Within GGA-PBEsol, the (001) surface of NaPF6 (Fm-3m) (11.7 Å film) is found to have an average nearest-neighbor distance of 1.703 angstrom, an extent of the slab's atomic coordinates along the surface normal of 11.18 angstrom and a smallest interatomic separation of 1.597 angstrom. cubic Li₈SeS₃ (Pm3̄m, #221) was studied in GGA-PBE, where its ΔHf equals -1.33 eV per atom. The (010) surface of Nb2AsP (Imm2) (5.1 Å film) was studied in SevenNet-l3i5 (machine-learned potential), where its surface energy σ equals 2.15 J m⁻². an orthorhombic Al₂SiO₅(001) slab (Cmcm, #63) (slab thickness = 4.5 Å) was studied in GGA-PBE (remark: doubtful: it includes the strain energy of another functional's geometry), where its surface energy σ equals 1.79 J m⁻². The (001) surface plane of cubic PdTe₂ (palladium ditelluride) (Pa3̄, #205) (slab thickness = 6.6 Å) was studied in GGA-PBEsol, where its ionisation energy equals 4.90 eV. rhombohedral InSi₁₉C₂₀ (R3m, #160) was studied in AM05 (remark: doubtful: the moment doesn't fit the electron count, so bands are partly filled on this k-mesh), where its highest spin moment of any atom equals 0.085 μ_B. Within r²SCAN, rhombohedral MoSi₇C₈ (R3m, #160) is found to have a D(E) averaged from about 0.4 eV below to about 0.4 eV above EF of 0.114 states/eV per atom. Within r²SCAN, the (11-20) surface of CoAuIn2Al2 (R-3m) (6.3 Å film) is found to have a surface energy σ of 1.11 J m⁻². Bi incorporated on the Pb sublattice (4-fold site) in monoclinic Pb₃ZrTi₂O₉ (Pm, #6) (1 of 6 replaced) was studied in GGA-PBEsol, where its ΔE_sub equals 1.27 eV. Within PBE+D3(BJ), a neutral interstitial H atom in orthorhombic GaTeCl (Pnnm, #58) (24-atom supercell) is found to have a maximum change in position of a host atom of 0.724 angstrom. A nanosheet of monoclinic gallium telluride (1 ML) was studied in HSE06@PBE, where its ionisation energy equals 5.22 eV. In experiments on GaTe (C2/m), the ionisation energy is 4.95 eV. Within LDA, a neutral Te monovacancy (6-fold site) in rhombohedral In₃Te₄ (R3̄m, #166) (28-atom cell, Te-rich growth conditions) (remark: doubtful: it includes the strain energy of another functional's geometry) is found to have an E_form of 1.59 eV. Within r²SCAN, Cu incorporated on the Ni sublattice in orthorhombic PtNiGe (Pmmn, #59) (x_Cu = 25%) is found to have a D(E) averaged from about 0.4 eV below to about 0.4 eV above EF of 0.390 states/eV per atom. Within GGA-PBEsol, Na2Mg2SbAs (Pmma) is found to have a ΔHf of -0.56 eV per atom. A nanosheet of monoclinic SnGeSb₄Se₈ (C2/m, #12) (1 ML) was studied in LDA (remark: doubtful: it includes the strain energy of another functional's geometry), where its energy of cleavage equals 0.23 J m⁻². Within PBE+D3(BJ), a sheet of WMoS4 (Pmmn) (2 layers) is found to have an average nearest-neighbor distance of 2.403 angstrom, a thickness excluding van der Waals radii of 9.220 angstrom and an avg. interlayer spacing of 6.075 angstrom.